Simulation summary

amorphous multicomponent oxide with In, Ga and Zn cations in a mole ratio of 3:2:1, O atom (of a hydroxyl; neighbours Ga at 1.85 Å (which has 4 O), Zn at 2.18 Å (5 O); H at 0.972 Å; 0.97 Å from the defect) at interstitial H (charge +1; as a hydroxyl; nearest metals Ga at 2.4 Å, Zn at 2.5 Å, Ga at 3.1 Å, In at 3.2 Å and Zn at 3.7 Å) / LAK on r2SCAN geometries (remark: such values missed their lab check; a learned potential made the glass; the sign means little, as η is near 1) / ¹⁷O quadrupolar coupling constant C_Q: -6.77 MHz / ηQ: 0.84
amorphous phase of InGaZnO4 (270 K/ps quench), In atom (bonded to 4 O; 3.60 Å from the defect) at an O vacancy holding two H (charge 0; as two H on metals; the missing O was bonded to 2 Ga and 1 Zn; nearest metals Zn at 1.8 Å, Ga at 2.0 Å, Ga at 2.2 Å, In at 3.6 Å and Zn at 3.7 Å) / r2SCAN (remark: not checked against measurements; a learned potential made the glass; includes a lasting rearrangement of the glass; with the core hole its sign may differ) / In 1s XPS binding energy shift (initial-state approximation) referenced to the mean of all In sites in the defect-free film: 0.22 eV / initial-state In 1s core-level shift (CLS) from the same atom's binding energy in the pristine structure: -0.17 eV
perovskite polymorph of LaScO3, (001)-oriented film under +1% biaxial strain, space group P21/m / LDA (remark: not checked against measurements) / deformation energy vs. the unstressed lattice: 14.2 meV per formula unit / average biaxial stress (+ tensile, − compressive): 3.2 GPa
amorphous multicomponent oxide with In, Ga and Zn cations in a mole ratio of 1:3:2, Zn atom (neighbours O at 1.92, 1.92, 1.96 and 2.00 Å; nearest metal Zn at 2.80 Å; 2.57 Å from the defect) at an O vacancy (charge +1; the missing O was bonded to 2 In, 1 Ga and 1 Zn; nearest metals In at 1.7 Å, Ga at 1.8 Å, Zn at 2.6 Å, In at 2.6 Å and Ga at 3.7 Å) / HSE06 on r2SCAN geometries (remark: not checked against measurements; a learned potential made the glass; the isotropic part lacks core polarization; this form is never the stable one in HSE06) / isotropic value of the ⁶⁷Zn hyperfine A tensor: -8.7 MHz / smallest-magnitude principal value of the ⁶⁷Zn hyperfine tensor: -7.6 MHz / ⁶⁷Zn hyperfine principal value (intermediate in magnitude): -8.9 MHz / largest-magnitude ⁶⁷Zn A-tensor principal component: -9.5 MHz
the gas-phase reaction Ir(hfac)(CO)2 → Ir(CF3)(CO)2 + CF3C(O)CHCO, hfac: hexafluoroacetylacetonate / optB88-vdW//PBE0-D3(BJ) (remark: the same calculation in ωB97M-V missed its lab check on main-group barriers; the saddle lies below the separated products; a bond opens before this saddle, over an unknown barrier) / one-step enthalpy of activation, 298 K: 220.2 kJ mol⁻¹
SiOH(ads) on Mo(110) / r2SCAN+rVV10//rev-vdW-DF2 (remark: the same calculation in rev-vdW-DF2 missed its lab check) / reaction energy to form it from the gases H2O, SiH4 and H2: -2.44 eV
Cu (space group Fm-3m), (223) surface, unreconstructed, vicinal to (111) / r2SCAN+rVV10 on rescaled PBEsol geometries (remark: not checked against measurements) / WF: 4.73 eV; vs lab value: Cu (Fm-3m): work function 4.59 eV
the aqueous cleavage of the Ge-Si bond of Ge(OSiH3)3-SiH3 (a cluster model of SiGe under its native oxide) by HF2⁻, 3 further explicit waters, etchant at 1 mol/L, an alternative to the lowest path found, associative path / ωB97M-V/C-PCM//B3LYP-D4 (remark: this method missed its lab check; ωB97M-V's barriers for Ge and SiGe are far above those from measured etch rates) / Δ‡G at 25 °C (greatest increase from the reactants or any preceding local minimum): 174.0 kJ mol⁻¹
dissociation step *Co(CO)3(NO) → *Co(CO)2(NO) + *CO on the (110) facet of CoAl terminated by both Al and Co / optB88-vdW//rev-vdW-DF2 (remark: the same calculation in rev-vdW-DF2 missed its lab check) / activation energy from the adsorbed reactant: 0.22 eV / TS energy vs. gas-phase reactant: -2.65 eV
amorphous multicomponent oxide with In, Ga and Zn cations in a mole ratio of 1:1:4, Zn atom (bonded to 3 O; 3.77 Å from the defect) at interstitial H (charge +1; as a hydroxyl; nearest metals Zn at 2.3 Å, Zn at 2.5 Å, Zn at 2.5 Å, In at 2.6 Å and Ga at 2.7 Å) / r2SCAN (remark: such values missed their lab check; a learned potential made the glass) / ⁶⁷Zn NQCC (C_Q): 43.8 MHz / ηQ: 0.69
CsCl-type LiHg (space group Pm-3m) / RPBE + Boltzmann transport with electron-phonon scattering (remark: the same calculation in r2SCAN missed its lab check) / resistivity due to electron-phonon scattering at 295 K: 11.5 μΩ·cm / electron mean free path at 295 K, ρλ/ρph: 8.54 nm
the gas-phase dissociative electron attachment e⁻ + GeHMeCl → GeHMe⁻ + Cl / CCSD(T)//ωB97X-D3(BJ) (remark: not checked against measurements) / thermodynamic energy threshold E_thr at 0 K: 2.28 eV